Formula & System & Theory & Remark & Result \\
\hline
adsorbate-free TiN(100) & reaction WCl5 → WCl4* + Cl* (dissociative adsorption), cell cross-section 1.16 nm² parallel to the surface & r2SCAN+rVV10 & - & ΔE$_{ZPE}$ of the product state, referenced to the separated reactants 0.03 eV \\
amorphous ZnSnO3 & reaction Sn-O + HF → Sn-F + H-O of one molecule with one Sn-O bond, at one 2.03 Å bond picked for a low product, with the attacked Sn bonded to 5 O, and the leaving O to 3 Sn at angles of 114° and 144° to the bond & r2SCAN+rVV10 & a learned potential made the glass; other bonds change too; the molecule splits at another bond first; the attacked bond doesn't fully break & ΔE$_{ZPE}$ for the reaction (starting from the free gas and the empty glass) 0.11 eV \\
beta-Si$_{3}$N$_{4}$ (0001) surface, 6.0 NH$_{2}$/nm² + 6.0 NH/nm² & reaction N-SiH2(NHtBu)* + NH2 → N-SiH(NH2)(NHtBu)* + H (ligand's substitution by a radical; following N-H* + SiH2(NHtBu)2 → N-SiH2(NHtBu)* + tBuNH2; the grafted Si is bonded to one NH of the surface), cell cross-section 1.50 nm² parallel to the surface & r2SCAN+rVV10 & - & difference in zero-point energy between the separated products and the separated reactants (products minus reactants) -0.01 eV \\
clean (110) surface of Ta & reaction B2H6 → H* + B2H5* (dissociative adsorption), cell cross-section 1.23 nm² parallel to the surface & r2SCAN+rVV10 & other bonds change too & ΔE$_{ZPE}$ of the product state, referenced to the separated reactants -0.27 eV \\
Si0.5Ge0.5(100)-(2×1), with one Cl on each dimer atom & etch step (*Ge)2SiCl2 → the surface without it + SiCl2(g) (SiCl2 leaving; once the site has reacted with 1 HCl), at the Si that starts bonded to Cl at 2.05, Cl at 2.07, Ge at 2.40 and Ge at 2.41 Å, whose 2.41 Å bond breaks, whose 2.40 Å bond breaks, 1.22 nm² cell & r2SCAN+rVV10 & includes the strain of a crowded layer; one random arrangement of the alloy & zero point correction to the reaction energy (separated products) -0.08 eV \\
a-GeO$_{2}$ & reaction Ge-O + HCl → Ge-Cl + H-O of one molecule with one Ge-O bond, attack at the Ge of one GeO4 unit, 1.74 Å bond taken as typical, leaving O shared by 2 Ge with a bridging angle of 126° & r2SCAN+rVV10 & a learned potential made the glass; the attacked bond doesn't fully break & ΔE$_{ZPE}$ for the reaction (starting from the free gas and the empty glass) 0.14 eV \\
OH-functionalized Si(100)-(2×1) with one OH/H pair on each dimer, identically oriented throughout the row & reaction O-H* + O-SiH(NMe2)2* → (O)2SiH(NMe2)* + HNMe2 (later ligand exchange; following O-H* + SiH(NMe2)3 → O-SiH(NMe2)2* + HNMe2; the grafted Si is bonded to one O of the surface), calculated in a cell of 1.18 square nanometers & r2SCAN+rVV10 & may be largely strain & ZPE change from reactants to separated products -0.02 eV \\
exposed (100) plane of delta-phase ZnCl$_{2}$ & ligand transfer Cl* + Sn(acac)2 → acac* + SnCl(acac), which hands acac to a top Zn atom (originally bonded to 4 Cl), simulation cell with a 1.82 nm² cross-section parallel to the surface & r2SCAN+rVV10 & the product has a lower form & reaction ZPE change, ΔZPE_rxn (separated products minus separated reactants) 0.00 eV \\
clean (111) surface of Cu & reaction Br* + H* → HBr (ligand's removal by adsorbed hydrogen; following HBr → Br* + H*), cell cross-section 0.88 nm² parallel to the surface & r2SCAN+rVV10 & - & difference in zero-point energy between the separated products and the reactant state (products minus reactant) -0.02 eV \\
otherwise H-covered 4H-SiC(0001) & reaction F* + H* → HF(g) (recombinative desorption) at two neighbouring top atoms (Si-F and Si-H), 0.98 nm² cell & r2SCAN+rVV10 & - & ZPE change from reactants to separated products -0.08 eV \\
otherwise H-terminated Ge(110) & reaction F* + H* → HF(g) (recombinative desorption) at two top atoms that face each other across a trough (Ge-F and Ge-H), cell cross-section 1.36 nm² parallel to the surface & r2SCAN+rVV10 & - & difference in zero-point energy between the separated products and the reactant state (products minus reactant) -0.01 eV \\
Si$_{0.75}$Ge$_{0.25}$(001)-(2×1) with H background coverage around the reaction site, fully strained to Si (−1.0%) & reaction Cl* + H* → HCl(g) (recombinative desorption) at neighbouring atoms of two dimers in one row (Si-Cl and Ge-H), cell cross-section 2.36 nm² parallel to the surface & r2SCAN+rVV10 & one random arrangement of the alloy & difference in zero-point energy between the separated products and the reactant state (products minus reactant) -0.07 eV \\